{"compound": "SnBrI", "system": "sheet", "method": "PBE+D3(BJ)", "remark": "doubtful", "IP [eV]": 6.0}
{"compound": "HfZr2S6", "system": "sheet, +3% uniaxial strain in its plane, at right angles to a shortest lattice vector, other dimensions held", "method": "DFT-PBEsol", "IP [eV]": 6.4}
{"compound": "Bi3SbTe6", "system": "ultrathin sheet", "method": "PBE+D3(BJ)", "IP [eV]": 5.2}
{"compound": "GeSSe", "system": "sheet", "method": "HSE03", "IP [eV]": 6.0}
{"compound": "InGaSe2", "system": "ultrathin sheet, both in-plane lattice constants changed by +0.75%", "method": "rev-vdW-DF2", "remark": "doubtful", "IP [eV]": 6.1}
{"compound": "GeSb2Se2Te2", "system": "ultrathin sheet, uniaxially strained by -0.75% along a shortest lattice vector", "method": "rVV10", "remark": "doubtful", "IP [eV]": 5.9}
{"compound": "TaNbSe2S2I4", "system": "ultrathin sheet, +0.75% in-plane uniaxial strain perpendicular to the shortest lattice vector", "method": "DFT-PBEsol", "IP [eV]": 5.1}
{"compound": "WMoTe4", "system": "sheet", "method": "DFT (LDA)", "IP [eV]": 5.0}
{"compound": "NbWReS6", "system": "ultrathin sheet, +0.5% in-plane uniaxial strain perpendicular to the shortest lattice vector", "method": "DFT-PBE", "IP [eV]": 5.7}
{"compound": "HfZrO4 (hafnium zirconate)", "system": "ultrathin sheet, +1% in-plane uniaxial strain perpendicular to the shortest lattice vector", "method": "HSE06@PBE", "IP [eV]": 9.0}
{"compound": "MoS2", "system": "sheet, on the lattice of MoSe2", "method": "MS2", "IP [eV]": 5.9}
{"compound": "SnO (stannous oxide)", "system": "ultrathin sheet", "method": "DFT-PBEsol", "IP [eV]": 5.5}